DFT results

[PBEsol+D3(BJ)] Cd2AsCl (space group P3m1) (remark: doubtful: it relaxed to a cell whose proportions differ from the given one's by over 8%): shear modulus (Hill average) = 2.96 GPa, Young's modulus (Hill average) = 8.56 GPa, elastic constant C11 = 60.39 GPa, elastic constant C12 = 57.43 GPa, elastic constant C13 = 23.55 GPa, elastic constant C33 = 17.19 GPa
[GFN1-xTB (tight binding)] Al6P4SbAs (space group No. 6): shear modulus (Hill average) = 31.16 GPa, Young's modulus (Hill average) = 81.12 GPa